Q: What does DFT (PBEsol) give for randomly placed Si vacancies in CoSi (P213) (3.1 per 100 lattice sites, or 6% of the Si sites, begun with parallel moments)?
A: The mean size of an atom's magnetic moment is 0.05 μB and the largest size of an atom's magnetic moment is 0.75 μB.

Task: estimate the r²SCAN+rVV10 result for wurtzite AlN with 8.33% Gd on the cation sublattice ((0001) film, equibiaxial strain +3%, one SQS realization, cell contents Al$_{44}$Gd$_4$N$_{48}$) (remark: not checked against measurements).
Answer: longitudinal sound speed along c at open circuit 9.13 km/s

Q: What does HSE06 hybrid DFT give for O interstitial in amorphous InGaZnO$_4$ (at a site where it rests at charge 0 as a peroxide ion, with O bonded to Ga at 2.05 Å, and O bonded to In at 2.15 Å, In at 2.21 Å, In at 2.65 Å, Fermi level at the conduction band minimum, against ½O2) (remark: a learned potential made the glass; not checked against measurements, and a related check on crystals missed; one site in one model)?
A: The formation energy (charge 0) is 1.05 eV and the formation energy (charge -2) is -0.43 eV.

Q: What does ωB97M-V//PBE0-D3(BJ) give for gaseous TaMe3 (remark: spin-contaminated; a ground state's spin is unsure)?
A: The ground-state spin multiplicity is 1.

Task: estimate the r²SCAN+rVV10 result for Te-substituted anatase TiO$_2$ (1 Te on Ti sites per 8 formula units) (stress-free, space group Cm) (remark: not checked against measurements).
Answer: mean bond length of Ti 1.944 Å, shortest bond of Ti 1.815 Å, effective coordination number of Ti 5.7, largest displacement of Ti from its ideal site 0.21 Å, mean bond length of Te 2.044 Å and shortest bond of Te 1.926 Å

Q: What does optB88-vdW//rev-vdW-DF2 give for BHCl adsorbed on the Mo(321) surface (remark: the same calculation in rev-vdW-DF2 missed its lab check; some starts fell apart, so it may be short-lived)?
A: The formation energy (against BH3(g), HCl(g) and H2(g)) is -3.00 eV.

Task: estimate the ωB97X-D3(BJ) result for gaseous MoO2EtCl (name: chloro(ethyl)dioxomolybdenum).
Answer: smallest Cl-Mo-O angle 113 degrees, largest Cl-Mo-O angle 114 degrees and O-Mo-O angle 109 degrees

Q: What does r²SCAN+rVV10 give for Ir_4 adsorbed on O-for-N substituted TiN(111) (the next N layer fully replaced by O) (most stable structure that is 3D or stands on the surface) (remark: an idealized termination)?
A: The shortest Ir-Ir distance within the cluster is 2.30 Å, the shortest distance to a surface O atom is 2.03 Å, the net Bader charge on the cluster is 0.52 e, the net Hirshfeld spin moment on the cluster is 3.8 μB and the adhesion energy against the free cluster frozen in this shape (positive if bound) is 3.04 eV.

Q: What does RPBE on rescaled r²SCAN geometries give for a free-standing 0.27 nm thick (110) film of Rh (Fm-3m) (2 atomic layers)?
A: The density of states at the Fermi level is 1.39 states/(eV atom).

Q: What does ωB97M-V//ωB97X-D3(BJ) give for the TaF$_5$⁻ + PH$_3$ dissociation channel of gas-phase TaF$_5$(PH$_3$)⁻ (remark: not checked against measurements)?
A: The dissociation energy at 0 K is 0.26 eV.

Task: estimate the DFT (PBEsol) result for the band of the Si-O stretch of OH bonded to Si (the higher in wavenumber of 2 such; one mode per cell) on α-quartz SiO2(0001) with 9.7 geminal silanols per nm² (1.4 nm² supercell).
Answer: mean length of the stretching bonds 1.628 Å

Q: What does HSE06 hybrid DFT give for interstitial Re in diamond cubic Si (Fd-3m) (charge -1, spin 1, about Td symmetry, nucleus: Si with 4 Si at 2.31 to 2.35 Å, 4.76 Å from the atom with the most spin, mean of 4 alike) (remark: sensitive to the k-mesh; the isotropic part lacks core polarization)?
A: The principal ²⁹Si hyperfine value (smallest in size) is 7.05 MHz, the principal ²⁹Si hyperfine value (middle in size) is 7.05 MHz and the principal ²⁹Si hyperfine value (largest in size) is 8.20 MHz.

Q: What does transition-state theory on rev-vdW-DF2//r²SCAN+rVV10 give for the reaction Mo(CO)6 → Mo(CO)5* + CO at a full inhibitor layer of trichloro(propyl)silane (bound by Si(nPr)Cl3 + H* → SiC3H7Cl2* + HCl; 2.6 per nm²), less one molecule per cell, on amorphous Si3N4 with 4.3 NH2 and 4.3 NH per nm² (1.16 nm² cell, gas at 10 Pa) (remark: not checked against measurements; its edge-sharing tetrahedra may be unusually reactive; one patch of a glass that a learned potential made; the slab has a lower form; with estimated vibrations)?
A: The Arrhenius activation energy of the reaction from the adsorbed state (250 °C) is 2.01 eV, the log10 of the rate constant of the reaction from the adsorbed state in s⁻¹ (250 °C) is -7.1, the log10 of the reverse rate constant in s⁻¹ (250 °C) is 6.4 and the log10 of the reaction probability per collision (250 °C) is -20.4.

Task: estimate the DD-PBE0 on r²SCAN geometries result for Ru_i in amorphous Si$_3$N$_4$ (charge state +4, E$_F$ at midgap, averaged over the lowest-energy site of each cell) (remark: not checked against measurements; a learned potential made the glass; charge or spin leaves the guest in some cells; an electronic state is unsure; the guest binds to a flaw of the glass in some cells).
Answer: solution energy (against a free Ru atom) 2.27 eV

Task: estimate the HSE06 at r²SCAN's lattice result for the silicon–nitrogen complex (SiHf–NO) in monoclinic HfO$_2$ (P2$_1$/c) (charge state -1, 4-fold coordinated O site, C1 symmetry).
Answer: mean distance from Si to 3 O neighbours (for the defect's Si) 1.672 Å and bond length N-Si (at the defect) 1.751 Å

Q: What does r²SCAN with HSE06 band edges give for interstitial Mo in rutile SnO2 (P42/mnm) (remark: a lower state may be missing; less sure for a partly filled d or f shell; an unsure finite-size correction; the host's gap may be too narrow)?
A: The transition level above valence band (+3/+2) is 2.44 eV and the transition level below conduction band (+3/+2) is 0.41 eV.